formula, symmetry, case, measured, functional, remark, result
Nd2O2Se, "P-3m1, #164", spin-restricted, -, r²SCAN, -, density 6.78 g cm⁻³
lithium zirconium zinc nitride (LiZr3Zn2N), "Fd-3m, #227", -, -, r²SCAN, -, ΔHf -0.74 eV/atom
strontium yttrium gallium sulfide (SrY3GaS3), "Pm-3m, #221", -, -, r²SCAN, -, density 4.54 g cm⁻³; E_hull (compound itself excluded from the hull) 27 meV per atom; cohesive energy of the solid 5.17 eV/atom; density of states at the Fermi level 0.09 per eV per atom
Ti2Ir2Au2Al, I4/mmm, "(110) surface, slab: large", -, r²SCAN, -, r2SCAN-calculated fluorine adsorption energy ΔE_F -1.82 eV
tin tantalum oxide (SnTa2O6), "C2/c, #15", -, -, G0W0 from r2SCAN (with r2SCAN's spin-orbit coupling added), -, calculated spin-orbit-corrected G0W0 minimum direct gap 3.74 eV; lowest direct bandgap relative to the fundamental bandgap (one-shot GW with spin-orbit interaction) 0.03 eV
cesium rhodium telluride (CsRh48Te8), "P-42m, #111", -, -, r2SCAN+rVV10, -, density 10.18 g cm⁻³; E_hull (compound itself excluded from the hull) 51 meV per atom; cohesive energy of the solid 5.36 eV/atom; density of states at the Fermi level 1.20 per eV per atom
ordered CoSe0.375S1.625, "P1, #1", -, -, r²SCAN, -, largest atom-resolved magnetic moment 1.16 Bohr magnetons; Js 0.27 T; abs(P(EF)) 100 %; energy by which FM order is favored over the best competing order 21 meV per magnetic atom
In3Zn2Li3Se4S4, "P21/m, #11", (001) slab, -, r2SCAN+rVV10, -, ionization potential (semilocal DFT) 6.64 eV; semilocal EA 4.79 eV
TlCO3, "Cmcm, #63", -, -, PBEsol, -, density 6.13 g cm⁻³; E_hull (compound itself excluded from the hull) 103 meV per atom; density of states at the Fermi level 0.29 per eV per atom
Ag15Ge2P15N32, "P2, #3", -, -, r2SCANh, -, calculated VBM–CBM gap 2.70 eV
Tl4SiCS6, "P-1, #2", (-111) slab, -, r2SCAN+rVV10, -, γ_surf 0.25 J/m2
Sr2CuSiH, P63/mmc, -, -, HSE06, -, calculated VBM–CBM gap 0.00 eV
lithium vanadium oxide (Li2V4O11), "C2/m, #12", (100) slab, -, r2SCAN+U+rVV10, perhaps lowered by a distortion, γ_surf 0.74 J/m2
ReW7Mg23AgO48, "P1, #1", -, -, r2SCANh, -, calculated Eg^SOC 2.29 eV; density 5.91 g cm⁻³; E_hull (compound itself excluded from the hull) 71 meV per atom
Mo3CuCaNa3O12, "Ia-3, #206", -, -, r²SCAN, -, density 3.94 g cm⁻³; E_hull (compound itself excluded from the hull) 65 meV per atom; cohesive energy of the solid 5.19 eV/atom
niobium cobalt silicide (NbCoSi2), "Pbam, #55", -, -, r²SCAN, -, bulk elastic modulus 214 GPa
cadmium nickel platinum oxide (CdNiPt3O8), "R-3m, #166", -, -, r2SCAN+U, -, density 8.76 g cm⁻³; E_hull (compound itself excluded from the hull) 47 meV per atom
intermetallic LaPtGa6, "P4/mmm, #123", -, -, r²SCAN, -, ΔHf -0.65 eV/atom
AgIn5V6O24, P-1, -, -, r2SCAN+U, -, atomic volume 13.6 Å3/atom
Zn4Sb2Te3, "I41/amd, #141", (100) slab, -, r2SCAN+rVV10, -, work function Φ 4.86 eV
lanthanum indium germanide (La2InGe2), "P4/mbm, #127", (110) slab, -, r2SCAN+rVV10, -, work function Φ 3.29 eV
iron oxide (Fe2O3), "Imma, #74", -, "Fe2O3 (hematite, R-3c): bulk modulus 228 GPa (diamond-anvil XRD)", r2SCAN+U, -, bulk elastic modulus 170 GPa
NbZrSrBaO6, "R-3, #148", -, -, DD-r2SCANH with spin-orbit coupling, -, minimum direct energy gap less the fundamental gap with the dielectric-dependent hybrid DD-r²SCANH 0.30 eV
orthorhombic SiAs2, -, -, density 4.3 g/cm³, r²SCAN, -, density 3.98 g cm⁻³; E_hull (compound itself excluded from the hull) -30 meV per atom; cohesive energy of the solid 3.58 eV/atom
Nb2TiSr2TlRbO10, "Cc, #9", -, -, "r2SCAN, for its lowest face", -, surface energy 0.09 J/m2; ionization potential of the surface 4.19 eV
intermetallic ZrW4Zn, "P4/nmm, #129", -, -, r²SCAN, -, atomic volume 16.9 Å3/atom
Al2BeGeAs4, "I-4, #82", -, -, r2SCAN+rVV10, -, bulk elastic modulus 78 GPa
Bi12AuTa3O28, P1, -, -, HSE06, -, ΔHf -1.46 eV/atom
2H-VS2, P63/mmc, (0001) surface, -, r2SCAN+rVV10, -, VBM depth below vacuum 6.21 eV
yttrium aluminum nitride (Y2AlN3), "Pnma, #62", -, -, r²SCAN, -, total magnetic moment per atom 0.00 μB per atom
silver zinc gallium telluride (AgZn2GaTe4), "I-42m, #121", interstitial hydrogen atom (H(i)), -, "the study of a defect (r2SCAN, against HSE06's band edges)", -, mid-gap defect formation energy in the most favourable chemical-potential limit 1.92 eV
potassium gallium oxide (KGa3O5), "P212121, #19", -, -, r²SCAN, -, shear elastic modulus 33 GPa; Young's modulus of elasticity 88 GPa